DFT results

K diffusing by the vacancy mechanism in Ru2Al3 (I4/mmm) (on Ru's site, paired with a vacancy of Ru) was studied in RPBE on r2SCAN geometries (remark: the same calculation in r2SCAN missed its lab check; may not be converged with the cell's size), where its diffusion activation energy at constant vacancy concentration equals 2.06 eV.

Co migration by the vacancy mechanism in RuSi (Pm-3m) (on Si's site, paired with a vacancy of Si) was studied in optB86b-vdW on r2SCAN geometries (remark: the same calculation in r2SCAN missed its lab check; a structure wasn't relaxed in its final electronic state; may not be converged with the cell's size), where its diffusion activation energy at constant vacancy concentration equals 2.93 eV.